compound & symmetry & case & method & remark & ΔE_f [eV/atom] \\
\hline
LiOTl & #59 & - & LDA & doubtful: it includes the strain energy of another functional's geometry & -1.4 \\
BHf₄O₃ & #221 & - & SevenNet-0 (machine-learned potential) & - & -1.9 \\
CaLi & #221 & - & r²SCAN & - & 0.0 \\
VCoGe & P63mc & - & r²SCAN & - & -0.3 \\
Mo4AgGeC2 & P-6m2 & - & GGA-PBEsol & - & 0.0 \\
Ag₈Zr & #139 & - & GGA-PBEsol & - & 0.0 \\
LiCd2InTe4 & I-42m & - & r²SCAN & - & -0.7 \\
Cd₂HgMgS₄ & #121 & - & HSE & - & -0.8 \\
Mo₃W & #10 & - & PET-OMat-S (machine-learned potential) & - & 0.0 \\
KTaF6 & P42/mcm & - & PET-MAD-S 1.6 (machine-learned potential) & - & -3.5 \\
Y3PdIn5 & P-62m & - & HSE & - & -0.8 \\
CdMgSSe₂Zn & #1 & ordered, space group P1, 50% unlike pairs & SevenNet-l3i5 (machine-learned potential) & - & -0.9 \\